First-principles data

r²SCAN gives Mn1 Nb1 P1 (P-62m) an imaginary part of the dielectric constant due to interband transitions at 3 eV of 15 and an imaginary part of the dielectric constant due to interband transitions at 5 eV of 9.4. HSE gives Bi6 Mg1 Nb3 O18 (P1) a theoretical band gap Eg of 0.85 eV. r2SCAN+U gives Cu1 O7 Ra1 Te2 (Ama2) a V/N of 14.5 Å³ per atom. r²SCAN gives Ca4 Mg3 Zn2 (C2/m) a V/N of 28.6 Å³ per atom. r²SCAN predicts that Ag1 Au6 Cu2 (C2/m) has a lightness (L*) of 83, an a* value of 4, a b* value of 14 and a C* of 14. r2SCAN+rVV10 predicts that Bi3 La1 Ti1 (Pbcm) has a density of electronic states at εF of 0.44 per eV per atom. r²SCAN gives Eu1 F7 Na3 (Cm) an effective density of states at the valence band edge at room temperature of 4.4e+20 per cm³, an E(VB) − E(VB−1) in the spin channel of the valence-band maximum of 0.00 eV and an energy separation between the spin-up and spin-down valence-band maxima of 0.15 eV. r²SCAN gives Al2 Ga1 Rh5 (Pbam) an optical dielectric constant (real part, 633 nm) of -1.5 and an imaginary part of the dielectric constant at a wavelength of 633 nm of 25. r²SCAN predicts that H6 Mn1 Na2 Rb1 (P2_1/c) has a Mn–H nearest-neighbor distance of 1.65 Å, a Na–H nearest-neighbor distance of 2.18 Å and a Rb–H nearest-neighbor distance of 2.86 Å. r²SCAN gives Mg5ZrAu4 (P4/mmm) a V/N of 18.5 Å³ per atom. HSE gives KAl2(PO4)2F·4H2O (Pba2) a theoretical band gap Eg of 7.05 eV. r2SCAN+rVV10 predicts that Ba1 Se1 Sr1 Te1 (R3m) has a formation enthalpy of -2.21 eV/atom. r²SCAN gives Na3CeV2Se6 (C2/m) an EFG Vzz (V) of -2.54 ×10²¹ V/m², an EFG asymmetry (V) of 0.51, an absolute value of the nuclear quadrupole coupling constant of vanadium of 3.20 MHz and a maximum vanadium nuclear quadrupole resonance (NQR) frequency of 0.667 MHz. r²SCAN predicts that C1 Cr2 Ge1 (R-3m) has an optical absorption per unit volume of a small spherical particle in water between 400 and 700 nm of 13 μm²/μm³ and an optical absorption per unit volume of a small spherical particle in water between 700 and 1350 nm of 3.7 μm²/μm³. r2SCAN+rVV10 predicts that BaCaAs2 (P-6m2) has a G of 26.3 GPa, a Young's modulus (Y) of 65.8 GPa, a Poisson's ratio of 0.25, a crystal density of 4.37 g/cc, an incompressibility K of 44.1 GPa and a universal anisotropy index (5G_V/GR + KV/KR − 6) of 0.12. r2SCAN+rVV10 predicts that Am1 Br6 Cu1 (C2/m) has a formation enthalpy of -0.98 eV/atom. r²SCAN predicts that Ba1 Ge2 Ir1 Pd1 (I-4m2) has a N_5d(EF) of Ba in states/(eV·Ba atom) of 0.49, a N_5d(EF) of Ir in states/(eV·Ir atom) of 0.56, a N_4d(EF) of Pd in states/(eV·Pd atom) of 0.29, a N_4s(EF) of Ge in states/(eV·Ge atom) of 0.032 and a N_4p(EF) of Ge in states/(eV·Ge atom) of 0.37. r²SCAN predicts that LaNiSb3 (Pbcm) has a formation enthalpy of -0.72 eV/atom. r²SCAN predicts that Fe9 Rh7 (Pm-3m) has a reflectivity (450 nm) of 59 %, a reflectivity (550 nm) of 57 %, a reflectivity (633 nm) of 54 % and a reflectivity (650 nm) of 53 %. r2SCAN+rVV10 predicts that C6H4BClFIO2 (P-1) has a theoretical band gap Eg of 2.92 eV. r²SCAN predicts that HfH2S (R3m) has an electron band mass of 0.45 mₑ. r²SCAN gives Ba1 Mg1 Zn1 (P2_1/c) a lightness (L*) of 82, an a* value of 4, a b* value of 2 and a C* of 5. r2SCAN+U predicts that O7 Sc2 V2 (C2/m) has an average Bader charge of Sc of 2.13 e, an average Bader charge of V of 2.16 e and an average Bader charge of O of -1.23 e. r2SCAN+rVV10 predicts that Br1 In1 (Cmcm) has a number of electrons in occupied 5s states per In atom of 1.7, a VBM-referenced center of mass of the occupied In 5s partial DOS of -3.49 eV, a number of electrons in occupied 5p states per In atom of 1.0, a number of electrons in occupied 4p states per Br atom of 5.3 and a VBM-referenced center of mass of the occupied Br 4p partial DOS of -3.45 eV.